First-principles data

| crystal | space group | theory | K_0 [GPa] |
|---|---|---|---|
| hexagonal Nb5TaN6 | No. 187 | PET-OMat-S (machine-learned potential) | 321 |
| cubic ordered HgSe0.25S0.75 | No. 215 | Stillinger-Weber (force field) | 64 |
| trigonal VWHfC3 | No. 156 | PBE | 290 |
| cubic ordered Na0.75Li0.25H | No. 221 | PET-MAD-S 1.6+D3(BJ) (machine-learned potential) | 25 |
| monoclinic NaGeSiN3 | No. 8 | PBE | 161 |
| tetragonal WGeSi | No. 107 | PET-OMat-S (machine-learned potential) | 188 |
| AlGaV2Se8 | C2 | PET-MAD-S 1.6 (machine-learned potential) | 17 |
| monoclinic ordered Mg0.25Cd0.25Zn0.5O | No. 6 | SevenNet-0+D3(BJ) (machine-learned potential) | 123 |
| Bi2Sb2Se3Te3 | Pm | PET-OMat-S+D3(BJ) (machine-learned potential) | 34 |
| Ti3VCN | Imm2 | PET-OMAD-S (machine-learned potential) | 170 |
| Ga4Al4N4AsP3 | R3m | MACE-MPA-0 (machine-learned potential) | 89 |
| orthorhombic PdCoAs | No. 62 | PET-OMat-S (machine-learned potential) | 165 |